First-principles data

| Crystal | Symmetry | Case | Method | Remark | Result |
|---|---|---|---|---|---|
| AgCuAl2 | Fm-3m | - | GGA-PBEsol | - | density of states within about 0.2 eV of the Fermi level 0.387 states/eV per atom; mean Fermi velocity 8.901 10⁵ m/s |
| YAl2 | Fd-3m | - | r²SCAN | - | density of states within about 0.2 eV of the Fermi level 0.532 states/eV per atom; Drude plasma energy (mean over directions) 3.703 eV; resistivity times mean free path, ρλ (mean over directions) 17.69 10⁻¹⁶ Ω m² |
| MoSb | P-6m2 | - | GGA-PBEsol | - | density of states within about 0.2 eV of the Fermi level 0.478 states/eV per atom; mean Fermi velocity 5.295 10⁵ m/s; Drude plasma energy (mean over directions) 4.441 eV; Drude plasma energy (in the basal plane) 4.291 eV; Drude plasma energy (along c) 4.726 eV; resistivity times mean free path, ρλ (mean over directions) 14.36 10⁻¹⁶ Ω m² |
| PtCu3 | Pm-3m | pressure: 4.5 GPa | GGA-PBE | doubtful | density of states within about 0.2 eV of the Fermi level 0.445 states/eV per atom; mean Fermi velocity 5.319 10⁵ m/s |
| TiNbRu2 | P4/mmm | - | r²SCAN | - | density of states within about 0.2 eV of the Fermi level 0.681 states/eV per atom; mean Fermi velocity 3.729 10⁵ m/s; Drude plasma energy (mean over directions) 4.838 eV; Drude plasma energy (in the basal plane) 5.213 eV; Drude plasma energy (along c) 3.984 eV; resistivity times mean free path, ρλ (mean over directions) 10.42 10⁻¹⁶ Ω m² |
| LiGa | Fd-3m | - | PW91 | doubtful | density of states within about 0.2 eV of the Fermi level 0.144 states/eV per atom |
| D022 TiAl3 | - | - | DFT-LDA | - | density of states within about 0.2 eV of the Fermi level 0.436 states/eV per atom; mean Fermi velocity 4.581 10⁵ m/s |
| OsO2 | P42/mnm | +2% biaxial strain in the (001) plane | r²SCAN | - | density of states within about 0.2 eV of the Fermi level 0.445 states/eV per atom; Drude plasma energy (mean over directions) 3.314 eV; Drude plasma energy (in the basal plane) 3.393 eV; Drude plasma energy (along c) 3.149 eV; resistivity times mean free path, ρλ (mean over directions) 16.68 10⁻¹⁶ Ω m²; resistivity times mean free path, ρλ (in the basal plane) 15.90 10⁻¹⁶ Ω m² |